Calculations on elpasolite Cs2NaSmCl6 with DFT-PBEsol yield a formation enthalpy of -2.07 eV per atom. With TPSS, we obtain for Ta2Co3Al [P4/mmm] (remark: doubtful: it includes the strain energy of another functional's geometry) a formation enthalpy of -0.29 eV per atom. Calculations on Ba2CoCuN2 [Pmmm] with PET-OMat-S (machine-learned potential) yield a formation enthalpy of -0.32 eV per atom. With DFT-HSE06, we obtain for A15 V3Au (remark: doubtful: it includes the strain energy of another functional's geometry) a formation enthalpy of -0.04 eV per atom. Calculations on Re2MoTe6 [P-6m2] with optPBE-vdW yield a formation enthalpy of 0.07 eV per atom. Calculations on SnAsO4F [C2/m] with DFT-PBEsol yield a formation enthalpy of -1.58 eV per atom. With PET-OMat-S (machine-learned potential), we obtain for VRuFeIn [F-43m] a formation enthalpy of 0.03 eV per atom. With MACE-MPA-0+D3(BJ) (machine-learned potential), we obtain for Pb3Zn2S4Se [R3m] a formation enthalpy of -0.54 eV per atom. Calculations on ZrNb2Si3Ge3 [C2] with DFT-PBEsol yield a formation enthalpy of -0.57 eV per atom. With PET-OMat-S (machine-learned potential), we obtain for Ag4AuIn3 [P2/m] a formation enthalpy of -0.05 eV per atom. Calculations on ordered Sr0.25Ba0.75Au [P3m1] with MS-PBEl yield a formation enthalpy of -0.65 eV per atom. With DFT-HSE06, we obtain for Sr2PtAl [R3m] (remark: doubtful: it includes the strain energy of another functional's geometry) a formation enthalpy of -0.70 eV per atom. With DFT-r2SCAN, we obtain for ZnCoO2 [Pmmm] (remark: doubtful: it includes the strain energy of another functional's geometry) a formation enthalpy of -1.30 eV per atom. Calculations on Ag2P2Se7 [C2/m] with DFT-PBEsol yield a formation enthalpy of 0.15 eV per atom. With MS1, we obtain for Co2TiSi2 [I4/mmm] a formation enthalpy of -0.55 eV per atom. Calculations on CdCr2VO6 [R3] (R3 configuration, 38% heteroatomic pairs) with DFT-r2SCAN yield a formation enthalpy of -2.20 eV per atom. With MACE-MPA-0 (machine-learned potential), we obtain for Co9AgCu2 [P-1] (P-1 order with 67% unlike pairs) a formation enthalpy of 0.20 eV per atom. Calculations on As8Te3 [R-3m] with BEEF-vdW (remark: doubtful: it includes the strain energy of another functional's geometry) yield a formation enthalpy of 0.07 eV per atom. Calculations on CuInSn [R3m] with DFT-PBEsol yield a formation enthalpy of 0.12 eV per atom. With MACE-MPA-0+D3(BJ) (machine-learned potential), we obtain for CaTiSiGeO7 [P1] a formation enthalpy of -2.87 eV per atom. Calculations on BaRhF6 [R-3m] with DFT-r2SCAN (remark: doubtful) yield a formation enthalpy of -2.75 eV per atom. With DFT-PBEsol, we obtain for Rb3TaTe4 [I-43m] a formation enthalpy of -0.71 eV per atom. Calculations on InGaAl4Sb4P2 [Cm] with DFT-HSE06 yield a formation enthalpy of -0.31 eV per atom. With PET-OMAD-S+D3(BJ) (machine-learned potential), we obtain for Ag2HgGeS4 [I-42m] a formation enthalpy of -0.28 eV per atom.